Simulation summary

Calculations on the recoil ejection of Hf from the surface of bare monoclinic HfO2(-111) (kick 50° from the outward normal at a random open azimuth to the Hf atom, which has 6 Hf-O bonds to the surface and lies 0.91 Å below the highest atom, 1.31 nm² cell at 0 K, one trajectory after a recoil of 37.87 eV, the departing fragment being the kicked atoms with any ligands that hung on them, less any that have broken away) with r²SCAN molecular dynamics yield a normal-component kinetic energy of the leaving fragment at 12.81 fs of 14.29 eV, a normal-component kinetic energy of the leaving fragment at 25.45 fs of 12.71 eV, a normal-component kinetic energy of the leaving fragment at 39.56 fs of 10.70 eV, a normal-component kinetic energy of the leaving fragment at 55.5 fs of 8.37 eV, a normal-component kinetic energy of the leaving fragment at 73.73 fs of 6.98 eV and a normal-component kinetic energy of the leaving fragment at 91.53 fs of 6.71 eV.